Calculated properties

At the self-consistent phonons (a learned potential corrected by r2SCAN, on DFT's structure as the potential relaxed it when warm) level, La$_2$Sr$_2$N$_3$H (space group #166) (temperature: 300) shows a minimum T with no imaginary phonon modes (SCPH + r²SCAN-corrected MLIP) of 410 K.